the reaction Ni(iPr-amd)* → Ni* + iPr-amd* on Si-terminated NiSi2(111), iPr-amd: N,N'-diisopropylacetamidinate by harmonic transition-state theory on RPBE//rev-vdW-DF2 (remark: the surface itself rearranges; the barrier may be too low, as DFT didn't follow the whole path) => log10 k_f(200 °C) in s⁻¹ -1.5, log10 k_f(300 °C) in s⁻¹ 1.1, log10 k_f(400 °C) in s⁻¹ 2.9, lg(k_rev/s⁻¹) at 300 °C, site-normalised, unit coverages 6.2
gaseous Mo(CO)5(PMe3) by PBE0-D3(BJ) => magnitude of the dipole moment 5.63 D, highest occupied molecular orbital eigenvalue, ε_HOMO -6.41 eV, calculated ΔE_HOMO-LUMO 5.07 eV, zero point energy 410.7 kJ mol⁻¹, S°_298 604 J/(mol K), strongest IR band position (harmonic) 2051 cm^-1
first intermediate along the pathway for aqueous Si–Ge cleavage by HF in SiGe modeled as the SiH2(OH)-GeH3 cluster, 3 further explicit waters, etchant at 1 mol/L, associative path; at this point: adduct by ωB97M-V/SMD//B3LYP-D4 => Si(central)–Ge(leaving) Wiberg index 0.92, intrinsic atomic orbital (IAO) charge on the Si center 0.95 e, intrinsic atomic orbital (IAO) charge of the departing germanium 0.12 e, Wiberg bond order of the new Si–F bond 0.35
A-lanthanum sesquioxide, La-site Mn, total spin moment of 2 μB in the +4 charge state and 1 μB in the +3 charge state by HISS (remark: the spin is unsure; may be a broken-symmetry spin state; such values missed their lab check) => luminescence band width at 0 K for capture of an electron by the defect with charge +4 0.47 eV
zinc-blende GeSi, vacancy on the Si sublattice, chemically ordered alloy, total spin moment of 2 μ_B in the -2 charge state and 1 μ_B in the -3 charge state by DD-r2SCAN (remark: the spin is unsure; such values missed their lab check) => ΔE_rel at q = -2, initial geometry q = -3 0.12 eV, Huang–Rhys factor on the q = -2 potential energy surface, starting from the q = -3 structure 8.8, effective phonon energy at charge -2, -2/-3 configuration coordinate 14 meV, ΔE_rel at q = -3, initial geometry q = -2 0.13 eV, Huang–Rhys factor on the q = -3 potential energy surface, starting from the q = -2 structure 9.2, effective phonon energy at charge -3, -2/-3 configuration coordinate 14 meV
SiO2/4H-SiC structure (polar faces) after nitridation, Si atom (bonded to 5 O at 1.65 to 1.74 Å; bonded to the added O; 1.9 Å into the amorphous SiO2 from the interface at the C face (000-1) of 4H-SiC) at interstitial O (charge -2; 0.6 Å into the amorphous SiO2 from the interface at the C face (000-1) of 4H-SiC) in a stack by HSE (remark: one small model of the interface; a lower structure may be missing) => ground-state intrinsic atomic orbital (IAO) charge on the silicon atom 1.74 e
the gas-phase reaction Cu(nacnac)(N2) → Cu(nacnac) + N2, nacnac: N,N'-dimethyl-2,4-pentanediiminato by ωB97M(2)//PBE0-D3(BJ) (remark: this method missed its lab check) => bond dissociation enthalpy, ΔH_298 66.9 kJ mol⁻¹
a-TiO2 slab with 4.1 surface OH per nm², reaction [C5H5N]H* + Hf(NMe2)4 → [C5H5N]Hf(NMe2)3* + HNMe2 (Hf(NMe2)4 = tetrakis(dimethylamido)hafnium) at a full inhibitor layer of pyridine (bound by pyridine + H* → C5H6N*; 1.4 per nm²), less one molecule per cell,, supercell area 1.46 nm², p_gas = 10 Pa by transition-state theory on rev-vdW-DF2//r2SCAN+rVV10 (remark: not checked against measurements; a higher saddle may lie on the way; from a constrained structure, not a true saddle; one patch of a glass that a learned potential made; with estimated vibrations) => log10 of the rate constant from the adsorbed state in s⁻¹ at 250 °C 3.5
a-InGaO (In:Ga = 1:5), O atom (neighbours Ga at 1.89 Å (which has 4 O), Ga at 1.95 Å (3 O), Ga at 2.02 Å (5 O); 2.61 Å from the defect) at an O vacancy (charge +1; the missing O was bonded to 3 Ga; nearest metals Ga at 1.8 Å, Ga at 2.2 Å, Ga at 2.2 Å, Ga at 2.7 Å and Ga at 3.4 Å) by HSE06 on r2SCAN geometries (remark: a learned potential made the glass; this form is never the stable one in HSE06) => integrated s spin density within the atom's PAW sphere 0.009 electrons, spin-up minus spin-down p occupancy of the atom's PAW sphere 0.048 electrons
bare Ru(0001), C atom (in C14H16Ru; bonded to 2 C and Ru, and to 2 Ru of the surface) of reacted Ru(EtCp)2 (split into C14H16Ru (on Ru) and 2 × H (on Ru)), coverage 0.99 per nm² by RPBE ΔSCF on r2SCAN+rVV10 geometries (remark: its lab check passed, but had no case like this; other products may be lower) => C 1s binding energy (referenced to the Fermi level, calibrated to one measured line) 284.32 eV
amorphous Si3N4, surface groups: 4.3 NH2/nm² + 4.3 NH/nm², reaction Si(nBu)(OH)3 → C4H11O3Si* + H* (by O-H scission, opening one of the surface's Si-N bonds; Si(nBu)(OH)3 = butyltrihydroxysilane), supercell area 1.16 nm², p_gas = 10 Pa by transition-state theory on r2SCAN+rVV10 (remark: this method missed its lab check on sticking probabilities; crowded by its periodic images; its edge-sharing tetrahedra may be unusually reactive; one patch of a glass that a learned potential made; the slab has a lower form) => Arrhenius E_a of the reaction from the adsorbed state at 250 °C 1.04 eV, log10 A (s⁻¹), reaction from the adsorbed state, 250 °C 12.3, log10 of the rate constant from the adsorbed state in s⁻¹ at 250 °C 2.3, log10 k_r (reverse reaction, k_r in s⁻¹) at 250 °C -2.7, lg(r_f / s⁻¹) per site, reverse reaction excluded, T = 250 °C -0.6
amorphous InGaZnO4, O atom (bonded to 3 In and 1 Zn; 2.75 Å from the defect) at an O vacancy (charge 0; the missing O was bonded to 2 In and 2 Zn; nearest metals In at 1.7 Å, Zn at 1.8 Å, In at 2.4 Å, Ga at 3.0 Å and Zn at 3.5 Å) by HSE06 on r2SCAN geometries (remark: such values missed their lab check; a learned potential made the glass; includes a lasting rearrangement of the glass) => C_Q (e²qQ/h) of ¹⁷O 4.27 MHz
gaseous SnOBr, name: bromooxotin by ωB97M-V//ωB97X-D3(BJ) (remark: not checked against measurements) => vertical IP 10.01 eV, first adiabatic ionization energy (cation relaxes to a rearranged structure) 8.26 eV, VEA 2.77 eV, adiabatic EA 3.22 eV, VDE (anion) 3.57 eV
elementary step HI* + O* → OH* + I* on CoAl(110) with mixed Al/Co termination by rev-vdW-DF2 (remark: not checked against measurements) => reaction energy for separately adsorbed reactants and products -1.61 eV
W((CH3)3CN) adsorbed on Si-terminated tetragonal WSi2(112) by rev-vdW-DF2 => nearest surface Si distance from adsorbate W 2.51 Å, minimum W-W bond length between adsorbate and surface 3.29 Å, carbon–carbon bond length in the adsorbate 1.54 Å, internal W-N bond length of the adsorbate 1.77 Å, internal C-N bond length of the adsorbate 1.43 Å
β-gallium sesquioxide [C2/m, monoclinic], O-site C, O site with Ga coordination number 3 and average bond distance 1.91 Å, supercell moment 1 μB for charge +3, 0 μB for charge +2, metastable atomic arrangement for charge +3 by HSE (remark: it has rearranged away from the named sites; one charge is never the lowest (negative U); such energies were too low in their lab check) => vertical transition energy for radiative electron capture, initial charge state +3 1.10 eV, E_opt (vertical), electron photoionization to the conduction band from charge +2 3.88 eV
Ga-N bond breaking by HF2⁻(aq) in GaN modeled as a Ga(OH)2(H2O)-NHGa(OH)2(H2O) cluster, 1 M etchant, 3 more waters treated explicitly, bond from the metal to the incoming group forms first by LC-ωPBE-D3(BJ)/SMD//B3LYP-D4 (remark: this method missed its lab check; the change with temperature is unreliable; the metal has fewer neighbors than in many solids, so may react far more easily than its film; the metal may hold too few waters; ωB97M-V's barriers on metals are below measured ones; forms with a further bridge, which can be much lower, were left out) => log10 k (Eyring, per bond, k in s⁻¹, 80 °C, 1 M etchant) 3.5
clean TiN(100) surface, reaction MoOF4 → MoOF3* + F* at a full inhibitor layer of acetic acid (bound by AcOH → C2H3O2* + ½ H2; 5.6 per nm²), in-plane cell area 1.78 nm² by rev-vdW-DF2//r2SCAN+rVV10 (remark: not checked against measurements; from a constrained structure, not a true saddle; the inhibitors move aside, over an unknown barrier) => transition-state energy relative to the separated reactants 0.21 eV, change in transition-state energy due to the inhibitor (inhibited − uninhibited, most favorable site on each) 3.45 eV
Ag2Ba [P6/mmm, hexagonal], r²SCAN geometry by r2SCAN + Boltzmann transport with a constant mean free path (remark: this method missed its lab check) => low-field ordinary Hall constant at 295 K for a field applied along the a direction (positive if hole-like) -7.90 ×10⁻¹⁰ m³/C, initial slope dρ_H/dB of the ordinary Hall resistivity at 295 K for B ∥ c (negative if electron-like) -7.10 ×10⁻¹⁰ m³/C, 295 K ordinary Hall coeff. (low field, avg. over directions, − for electrons, + for holes) -7.63 ×10⁻¹⁰ m³/C
amorphous indium gallium zinc oxide with an atomic ratio of In:Ga:Zn = 4:1:1, In atom (bonded to 4 O; to 6 O without the defect; 2.98 Å from the defect) at an O vacancy holding two H (charge 0; as two H on metals; the missing O was bonded to 3 In and 1 Zn; nearest metals In at 2.1 Å, In at 2.1 Å, In at 2.1 Å, In at 3.3 Å and In at 3.8 Å) by HSE06 on r2SCAN geometries (remark: such values missed their lab check, which had only other elements; a learned potential made the glass; includes a lasting rearrangement of the glass; the sign means little, as η is near 1) => ¹¹⁵In NMR quadrupolar coupling parameter C_Q -314 MHz
RuAl [Pm-3m], in shear on (123) along [11-1], other stresses relaxed by r²SCAN (remark: run without spin, though a magnetic state lies lower at the highest stress) => d(Ru–Al) of the most stretched bond at shear strain γ = 0% 2.582 Å, d(Ru–Al) of the most stretched bond at shear strain γ = 1.4% 2.591 Å, d(Ru–Al) of the most stretched bond at shear strain γ = 3.5% 2.606 Å, d(Ru–Al) of the most stretched bond at shear strain γ = 7% 2.637 Å, d(Ru–Al) of the most stretched bond at shear strain γ = 10.5% 2.675 Å, d(Ru–Al) of the most stretched bond at shear strain γ = 14% 2.722 Å
reaction Mo(NH3)(Cp)* → Mo(NH3)* + (Cp)* on Mo/N-terminated β-Mo2N(001) by RPBE//rev-vdW-DF2 (remark: DFT didn't follow the whole path) => activation energy from the adsorbed reactant 1.20 eV
the reaction COH* → OH* + C* on Ru/Si-terminated CsCl-type RuSi(110) by rev-vdW-DF2 (remark: the surface itself rearranges) => length of the breaking C-O bond in the transition state 1.67 Å, imaginary frequency of the transition state (magnitude, rigid slab) 255 cm^-1, q_Bader(ads) at the TS -1.29 e, ΔZPE‡ (forward) -0.05 eV
lone chromium atom on a free-standing one-layer 1H-MoTe2 membrane with one missing Te atom in the top face by rev-vdW-DF2 on r2SCAN+rVV10 geometries (remark: not checked against measurements; from below, a trap on the path costs more to leave) => out-of-plane diffusion barrier across the sheet from the top side, from the landing site 2.65 eV, penetration barrier from below, relative to the landing site 0.80 eV